Compound & Space group & System & Functional & Remark & Fault energy per unit area [mJ/m²] \\
\hline
ZnTe & F-43m & APB on (112), translation state displaced in-plane from the ideal structure, arithmetic mean of two crystallographically distinct boundaries & PBEsol on r²SCAN geometries & not checked against measurements & 1263 \\